Simulation summary

## α-cristobalite SiO2(101) with 2.4 OSiMe3 and 2.4 OH per nm², band of the antisymmetric deformation of CH3 bonded to Si (6 modes per cell) at the reacting site after the step O-H* + HfCl4 → O-HfCl3* + HCl, 1.6 nm² cell
r2SCAN+rVV10 results
remark: not checked against measurements; one of several forms of this termination; the product may have lower forms
infrared intensity (per cell, field normal to the surface): 4.7 km/mol